First-principles data

Task: estimate the r²SCAN on an unrelaxed geometry taken from a crystal result for gaseous Co(C7H10N2)2(C8H5F3NO)2 (C7H10N2 has SMILES CN(C)c1ccncc1, C8H5F3NO has SMILES [O-]C(=Cc1ccccn1)C(F)(F)F) (from the crystal with space group P-1, 1 formula unit per primitive cell).
Answer: energy of the S = 1/2 state relative to the S = 3/2 state 34 kJ/mol and energy of the S = 5/2 state relative to the S = 3/2 state 233 kJ/mol